First-principles data

[ωB97X-D3(BJ)] gaseous WCl5(NEt2), name: pentachloro(diethylamido)tungsten: shortest central atom–ligand distance d(W–Cl) = 2.299 Å, max. central atom-ligand distance d(W-Cl) = 2.324 Å, internuclear separation R(W–N) = 1.914 Å, narrowest Cl–W–Cl angle = 89 degrees, maximum Cl-W-Cl angle = 178 degrees, θ_min(Cl–W–N) = 91 degrees